Relaxed structures from a DFT study of Bi on W's site at the 1/2⟨111⟩ edge dislocation in W (Im-3m)

They can include metastable forms and reference structures, such as a clean host or a free molecule. Learned potentials proposed many of the starting structures, and made any amorphous part.

The defect in the dipole's cell (BiW608), relaxed in PBEsol with the first 430 atoms held:
609
Lattice="39.8148 0 0 0.4843 31.2347 -2.5757 0 0 7.7272" pbc="T T T"
W 19.298 15.622 -1.289
W 0.711 15.689 -1.291
W 3.355 15.82 -1.294
W 16.659 15.759 -1.286
W 6.01 15.929 -1.294
W 14.012 15.882 -1.284
W 8.679 15.984 -1.291
W 11.351 15.967 -1.287
W 0.592 20.234 -1.29
W 3.272 20.339 -1.292
W 16.762 20.297 -1.286
W 5.967 20.417 -1.292
W 11.377 20.444 -1.288
W 14.076 20.389 -1.286
W 8.672 20.455 -1.29
W 0.388 24.712 -1.285
W 3.152 24.807 -1.289
W 16.925 24.777 -1.291
W 5.909 24.88 -1.291
W 8.663 24.918 -1.29
W 11.415 24.911 -1.289
W 14.168 24.861 -1.289
W 37.164 28.962 -1.287
W 40.011 29.091 -1.287
W 3.028 29.21 -1.289
W 17.08 29.177 -1.29
W 5.849 29.31 -1.29
W 14.257 29.289 -1.29
W 8.653 29.368 -1.291
W 11.45 29.361 -1.29
W 5.374 9.097 -0.057
W 7.901 9.272 -0.063
W 0.574 0.068 -0.001
W 17.627 0.074 -0.002
W 3.426 0.197 -0.001
W 14.772 0.211 -0.003
W 6.273 0.311 -0.003
W 11.928 0.324 0
W 9.102 0.365 -0.002
W 26.237 4.12 -0.001
W 29.012 4.095 0
W 31.789 4.123 0.001
W 23.455 4.192 0
W 34.573 4.195 0
W 20.657 4.295 0.002
W 37.372 4.295 -0.003
W 0.37 4.408 -0.006
W 17.84 4.415 0.005
W 3.21 4.536 -0.01
W 14.991 4.553 0.006
W 6.105 4.687 -0.01
W 12.079 4.715 -0.001
W 9.093 4.819 0
W 23.569 8.638 -0.002
W 26.292 8.576 -0.002
W 29.019 8.553 -0.001
W 31.748 8.574 0.001
W 34.474 8.634 0.002
W 20.855 8.729 0.001
W 37.193 8.722 -0.002
W 18.154 8.838 0.008
W 39.901 8.827 -0.008
W 2.76 8.949 -0.023
W 15.489 8.968 0.026
W 10.375 9.293 0.041
W 34.39 13.124 0.003
W 37.052 13.234 0.002
W 21.007 13.252 -0.003
W 18.364 13.384 -0.001
W 39.701 13.363 0
W 2.523 13.502 -0.004
W 15.731 13.528 0.002
W 5.157 13.643 -0.005
W 7.801 13.742 -0.004
W 13.098 13.666 0.002
W 10.452 13.753 0
W 39.592 17.923 -0.003
W 2.43 18.047 -0.005
W 5.097 18.148 -0.005
W 15.82 18.071 0.002
W 7.779 18.21 -0.003
W 10.468 18.217 0
W 13.151 18.166 0.002
W 39.41 22.452 0.003
W 2.308 22.552 -0.002
W 5.031 22.632 -0.004
W 15.933 22.578 -0.001
W 7.758 22.681 -0.003
W 10.486 22.687 -0.001
W 13.212 22.651 0
W 39.164 26.873 0.003
W 2.158 26.983 0
W 16.072 27.02 -0.002
W 4.952 27.076 -0.002
W 7.733 27.134 -0.003
W 10.508 27.145 -0.002
W 13.285 27.104 -0.001
W 21.919 31.124 0
W 36.119 31.087 -0.002
W 38.972 31.217 -0.001
W 12.895 9.13 0.063
W 7.845 6.914 1.249
W 25.276 1.925 1.288
W 28.078 1.872 1.288
W 30.875 1.887 1.288
W 22.458 2.027 1.288
W 33.685 1.962 1.288
W 36.509 2.071 1.286
W 19.623 2.152 1.289
W 39.346 2.193 1.285
W 2.385 2.325 1.284
W 16.77 2.29 1.288
W 13.895 2.44 1.286
W 5.261 2.468 1.286
W 8.141 2.579 1.282
W 11.014 2.568 1.288
W 28.098 6.325 1.287
W 30.85 6.332 1.288
W 22.591 6.436 1.289
W 25.346 6.362 1.287
W 33.605 6.383 1.288
W 19.829 6.534 1.292
W 36.365 6.465 1.286
W 17.058 6.646 1.3
W 39.13 6.564 1.281
W 2.091 6.674 1.271
W 4.908 6.789 1.259
W 14.248 6.765 1.31
W 11.331 6.902 1.325
W 25.418 10.831 1.284
W 28.12 10.79 1.286
W 30.826 10.796 1.288
W 33.528 10.847 1.29
W 22.728 10.913 1.284
W 36.219 10.936 1.29
W 20.054 11.022 1.287
W 38.894 11.047 1.287
W 17.401 11.149 1.293
W 1.731 11.175 1.279
W 4.355 11.326 1.27
W 14.775 11.3 1.302
W 6.958 11.479 1.267
W 9.565 11.543 1.288
W 12.173 11.461 1.306
W 38.766 15.598 1.287
W 1.592 15.734 1.284
W 17.539 15.714 1.289
W 14.896 15.844 1.292
W 4.239 15.86 1.281
W 12.24 15.945 1.29
W 6.899 15.955 1.283
W 9.57 15.986 1.287
W 1.483 20.271 1.284
W 4.169 20.369 1.283
W 6.868 20.435 1.285
W 12.278 20.431 1.289
W 14.973 20.361 1.29
W 9.574 20.457 1.287
W 1.309 24.746 1.289
W 4.072 24.835 1.286
W 15.086 24.836 1.286
W 6.828 24.898 1.285
W 9.58 24.921 1.286
W 12.332 24.899 1.287
W 38.115 29.006 1.289
W 1.141 29.131 1.288
W 18.025 29.135 1.285
W 3.97 29.246 1.286
W 6.786 29.336 1.285
W 12.383 29.343 1.285
W 15.196 29.255 1.286
W 9.586 29.374 1.285
W 3.644 8.994 2.544
W 6.228 9.16 2.504
W 8.746 9.3 2.54
W 18.579 0.028 2.575
W 1.525 0.112 2.575
W 4.377 0.238 2.574
W 15.724 0.166 2.573
W 7.218 0.338 2.571
W 12.874 0.291 2.574
W 10.042 0.362 2.574
W 27.163 4.106 2.575
W 29.937 4.099 2.576
W 32.716 4.143 2.576
W 24.384 4.164 2.575
W 35.505 4.226 2.575
W 21.591 4.258 2.577
W 38.308 4.331 2.572
W 1.313 4.449 2.568
W 18.781 4.373 2.579
W 15.946 4.505 2.583
W 4.167 4.583 2.566
W 7.089 4.737 2.574
W 13.058 4.661 2.581
W 10.076 4.81 2.566
W 24.476 8.614 2.573
W 27.2 8.563 2.574
W 29.928 8.555 2.576
W 32.656 8.59 2.577
W 21.758 8.696 2.575
W 35.381 8.661 2.577
W 19.052 8.8 2.581
W 38.098 8.755 2.572
W 0.982 8.865 2.564
W 16.375 8.921 2.593
W 13.754 9.07 2.625
W 11.222 9.255 2.642
W 35.28 13.158 2.579
W 19.244 13.339 2.574
W 37.936 13.276 2.577
W 0.766 13.408 2.574
W 16.608 13.479 2.577
W 3.401 13.55 2.571
W 13.976 13.623 2.578
W 6.037 13.683 2.571
W 11.336 13.732 2.577
W 8.685 13.758 2.573
W 0.66 17.966 2.572
W 16.705 18.033 2.577
W 3.317 18.084 2.57
W 14.043 18.138 2.578
W 5.99 18.174 2.571
W 8.675 18.219 2.573
W 11.364 18.205 2.576
W 0.498 22.487 2.577
W 16.838 22.548 2.574
W 3.215 22.581 2.572
W 14.12 22.63 2.576
W 5.939 22.653 2.572
W 8.667 22.688 2.573
W 11.395 22.68 2.575
W 40.102 26.911 2.577
W 3.09 27.016 2.574
W 17.005 26.986 2.572
W 5.88 27.1 2.573
W 8.658 27.144 2.573
W 11.433 27.137 2.574
W 14.212 27.08 2.574
W 37.07 31.13 2.574
W 20.015 31.216 2.575
W 3.022 6.712 3.841
W 5.87 6.835 3.829
W 5.223 11.382 3.842
W 7.826 11.514 3.846
W 26.212 1.9 3.864
W 29.01 1.869 3.864
W 31.81 1.906 3.864
W 23.399 1.989 3.863
W 34.625 1.996 3.863
W 20.57 2.109 3.864
W 37.454 2.111 3.861
W 0.48 2.236 3.86
W 17.724 2.243 3.864
W 3.342 2.372 3.86
W 14.856 2.39 3.862
W 6.223 2.512 3.862
W 11.973 2.532 3.86
W 9.099 2.584 3.859
W 26.263 6.345 3.862
W 29.015 6.322 3.863
W 31.768 6.345 3.864
W 23.51 6.408 3.863
W 34.524 6.407 3.863
W 20.75 6.499 3.866
W 37.286 6.497 3.86
W 0.238 6.599 3.854
W 17.984 6.607 3.872
W 15.193 6.724 3.884
W 8.96 6.919 3.85
W 12.319 6.864 3.899
W 26.318 10.813 3.861
W 29.022 10.786 3.862
W 31.728 10.808 3.864
W 23.624 10.882 3.859
W 34.427 10.874 3.866
W 20.943 10.983 3.861
W 37.113 10.971 3.865
W 18.283 11.105 3.866
W 39.78 11.088 3.86
W 2.609 11.222 3.852
W 15.648 11.246 3.874
W 13.041 11.413 3.883
W 10.437 11.53 3.874
W 37.005 15.508 3.865
W 39.646 15.643 3.862
W 18.419 15.668 3.863
W 2.473 15.778 3.858
W 15.778 15.802 3.867
W 5.124 15.897 3.857
W 13.127 15.916 3.867
W 7.788 15.974 3.86
W 10.46 15.981 3.864
W 39.518 20.195 3.863
W 2.377 20.306 3.859
W 15.868 20.331 3.865
W 5.068 20.395 3.859
W 7.77 20.447 3.861
W 13.178 20.412 3.865
W 10.476 20.453 3.863
W 39.28 24.678 3.868
W 2.231 24.778 3.863
W 16.005 24.808 3.861
W 4.99 24.859 3.861
W 7.746 24.911 3.861
W 10.498 24.919 3.862
W 13.25 24.882 3.862
W 39.063 29.049 3.864
W 18.971 29.092 3.86
W 2.086 29.171 3.863
W 16.137 29.217 3.861
W 4.91 29.28 3.861
W 13.319 29.319 3.861
W 7.72 29.356 3.861
W 10.518 29.371 3.861
W 16.676 0.12 5.149
W 5.325 0.277 5.149
W 13.822 0.253 5.149
W 8.161 0.356 5.148
W 36.438 4.259 5.149
W 39.246 4.369 5.146
W 2.259 4.491 5.142
W 5.133 4.634 5.141
W 11.078 4.768 5.137
W 25.384 8.593 5.149
W 39.001 8.79 5.146
W 1.873 8.905 5.135
W 4.513 9.043 5.108
W 7.064 9.223 5.073
W 20.125 13.295 5.148
W 1.645 13.455 5.149
W 4.278 13.598 5.146
W 6.918 13.717 5.147
W 38.711 17.879 5.149
W 1.544 18.008 5.147
W 4.206 18.118 5.146
W 6.884 18.195 5.147
W 4.122 22.608 5.147
W 6.848 22.669 5.148
W 17.939 26.949 5.147
W 6.806 27.119 5.148
W 9.583 27.148 5.149
W 15.141 27.052 5.149
W 39.438 0.025 5.15
W 2.475 0.155 5.151
W 10.984 0.347 5.151
W 25.311 4.14 5.151
W 28.088 4.098 5.151
W 30.863 4.108 5.152
W 22.524 4.224 5.152
W 33.644 4.167 5.151
W 19.72 4.334 5.154
W 16.896 4.459 5.158
W 14.028 4.606 5.156
W 8.095 4.783 5.159
W 28.11 8.556 5.15
W 30.838 8.562 5.152
W 33.565 8.611 5.153
W 22.663 8.666 5.15
W 36.287 8.69 5.151
W 19.952 8.763 5.154
W 17.263 8.878 5.163
W 14.616 9.017 5.187
W 12.057 9.2 5.225
W 9.556 9.3 5.156
W 36.167 13.195 5.154
W 38.819 13.319 5.152
W 17.486 13.431 5.151
W 14.854 13.577 5.154
W 12.218 13.703 5.154
W 9.568 13.762 5.15
W 17.589 17.992 5.153
W 14.932 18.106 5.154
W 9.572 18.221 5.15
W 12.259 18.189 5.153
W 1.403 22.52 5.151
W 15.027 22.606 5.151
W 9.577 22.69 5.15
W 12.304 22.668 5.151
W 38.225 26.834 5.155
W 1.223 26.947 5.152
W 4.022 27.047 5.15
W 12.358 27.123 5.15
W 35.168 31.045 5.15
W 20.968 31.17 5.151
W 38.021 31.173 5.15
W 27.145 1.883 6.44
W 29.943 1.875 6.44
W 32.746 1.932 6.439
W 24.338 1.955 6.439
W 35.567 2.032 6.438
W 21.515 2.067 6.44
W 18.675 2.197 6.44
W 38.399 2.151 6.436
W 1.431 2.28 6.436
W 15.814 2.339 6.439
W 4.301 2.42 6.437
W 12.933 2.49 6.436
W 7.182 2.55 6.436
W 10.057 2.582 6.439
W 27.181 6.332 6.438
W 29.933 6.325 6.439
W 24.428 6.383 6.439
W 32.686 6.362 6.44
W 35.444 6.435 6.438
W 21.671 6.467 6.441
W 38.208 6.53 6.435
W 1.163 6.636 6.426
W 18.907 6.569 6.446
W 3.961 6.749 6.413
W 6.849 6.882 6.393
W 27.219 10.799 6.437
W 29.924 10.788 6.439
W 32.629 10.825 6.441
W 21.835 10.947 6.436
W 24.52 10.855 6.435
W 35.324 10.903 6.442
W 38.005 11.008 6.439
W 0.849 11.131 6.433
W 19.167 11.063 6.44
W 16.523 11.196 6.447
W 3.483 11.273 6.424
W 6.089 11.435 6.417
W 8.694 11.537 6.429
W 37.886 15.553 6.44
W 16.128 6.685 6.456
W 13.293 6.811 6.466
W 10.273 6.922 6.451
W 13.906 11.357 6.457
W 11.304 11.501 6.455
W 27.273 19.708 -1.302
W 29.892 19.698 -1.262
W 32.511 19.805 -1.256
W 24.663 19.859 -1.318
W 22.055 20.035 -1.304
W 35.114 19.971 -1.272
W 37.749 20.109 -1.282
W 19.418 20.178 -1.293
W 25.319 24.415 -1.327
W 34.647 24.495 -1.259
W 22.465 24.558 -1.313
W 37.436 24.606 -1.275
W 19.685 24.677 -1.299
W 28.549 28.669 -1.285
W 31.427 28.707 -1.286
W 25.667 28.754 -1.285
W 34.305 28.83 -1.284
W 22.784 28.901 -1.291
W 19.922 29.046 -1.291
W 28.6 24.422 -1.173
W 31.769 24.368 -1.24
W 26.496 22.017 -0.085
W 23.946 22.214 -0.054
W 29.024 13.02 -0.002
W 31.713 13.047 0.002
W 23.663 13.132 -0.006
W 26.338 13.052 -0.004
W 26.373 17.529 -0.011
W 29.028 17.473 0.003
W 31.673 17.53 0.007
W 34.317 17.645 0.007
W 23.734 17.654 -0.01
W 21.103 17.805 -0.005
W 36.951 17.787 0.002
W 18.468 17.945 0
W 29.015 21.952 0.046
W 34.079 22.202 0.045
W 36.723 22.336 0.019
W 21.316 22.363 -0.025
W 18.636 22.481 -0.004
W 27.539 26.483 0.018
W 30.547 26.487 0.01
W 24.575 26.633 -0.014
W 33.481 26.62 0.012
W 21.705 26.783 -0.011
W 36.344 26.753 0.01
W 18.876 26.912 -0.006
W 27.611 30.899 0.001
W 30.438 30.892 0.003
W 24.772 30.99 -0.001
W 33.275 30.972 0.001
W 31.519 22.023 0.101
W 26.284 24.385 1.234
W 25.466 15.316 1.281
W 28.135 15.26 1.285
W 30.81 15.265 1.29
W 33.473 15.347 1.294
W 22.815 15.435 1.281
W 36.123 15.464 1.291
W 20.175 15.571 1.285
W 28.151 19.695 1.277
W 30.767 19.731 1.315
W 25.532 19.811 1.253
W 33.37 19.864 1.313
W 22.93 19.984 1.266
W 35.986 20.021 1.3
W 20.302 20.134 1.278
W 38.631 20.153 1.29
W 17.648 20.259 1.287
W 32.745 24.419 1.321
W 23.409 24.517 1.258
W 35.581 24.532 1.312
W 20.61 24.639 1.272
W 38.359 24.642 1.296
W 17.845 24.746 1.282
W 26.625 28.718 1.293
W 29.505 28.668 1.293
W 32.387 28.745 1.29
W 23.744 28.85 1.286
W 35.261 28.875 1.291
W 20.874 29 1.285
W 29.752 24.34 1.352
W 27.322 21.979 2.447
W 24.804 22.152 2.489
W 22.2 22.316 2.542
W 27.234 13.035 2.573
W 29.922 13.024 2.576
W 24.553 13.101 2.57
W 32.608 13.067 2.579
W 21.89 13.208 2.571
W 27.253 17.497 2.565
W 29.909 17.483 2.58
W 24.617 17.611 2.565
W 32.557 17.563 2.582
W 35.195 17.692 2.581
W 21.98 17.753 2.567
W 37.83 17.833 2.576
W 19.348 17.901 2.574
W 29.837 21.934 2.624
W 32.361 22.095 2.647
W 34.952 22.25 2.611
W 19.534 22.444 2.563
W 37.617 22.375 2.584
W 28.545 26.441 2.59
W 31.546 26.536 2.587
W 25.548 26.579 2.565
W 22.655 26.736 2.564
W 34.442 26.668 2.587
W 37.287 26.795 2.583
W 19.815 26.872 2.568
W 28.556 30.885 2.578
W 31.383 30.912 2.579
W 25.721 30.951 2.575
W 34.223 31.009 2.576
W 22.873 31.076 2.576
W 26.41 19.765 3.829
W 23.79 19.916 3.831
W 27.263 24.392 3.794
W 24.348 24.469 3.829
W 21.536 24.598 3.843
W 26.355 15.29 3.857
W 29.026 15.254 3.863
W 31.697 15.29 3.866
W 23.697 15.392 3.856
W 34.357 15.383 3.869
W 21.055 15.525 3.858
W 29.03 19.67 3.863
W 31.641 19.763 3.891
W 34.242 19.918 3.883
W 21.179 20.088 3.851
W 36.868 20.065 3.871
W 18.533 20.219 3.86
W 30.832 24.344 3.904
W 33.705 24.459 3.896
W 36.513 24.569 3.879
W 18.765 24.713 3.855
W 27.586 28.683 3.865
W 30.469 28.679 3.868
W 24.704 28.798 3.865
W 33.349 28.787 3.868
W 36.216 28.92 3.866
W 21.829 28.95 3.861
W 28.129 13.024 5.149
W 25.445 13.074 5.147
W 22.776 13.17 5.146
W 28.14 17.476 5.149
W 25.488 17.558 5.139
W 22.856 17.703 5.141
W 20.226 17.854 5.148
W 25.554 22.059 5.053
Bi 28.179 22.117 5.096
W 23.048 22.261 5.107
W 20.414 22.404 5.137
W 17.737 22.516 5.147
W 29.548 26.456 5.145
W 23.615 26.683 5.142
W 20.757 26.828 5.142
W 30.818 13.032 5.152
W 33.499 13.095 5.155
W 30.798 17.494 5.158
W 33.439 17.601 5.159
W 36.073 17.74 5.155
W 30.774 21.952 5.237
W 33.251 22.145 5.212
W 35.851 22.293 5.173
W 38.513 22.413 5.159
W 26.537 26.524 5.16
W 32.514 26.574 5.172
W 35.395 26.71 5.163
W 26.668 30.92 5.15
W 29.495 30.884 5.154
W 32.327 30.938 5.153
W 23.824 31.031 5.152
W 27.244 15.271 6.435
W 29.918 15.255 6.441
W 32.586 15.315 6.444
W 24.582 15.354 6.433
W 35.241 15.423 6.444
W 21.934 15.479 6.433
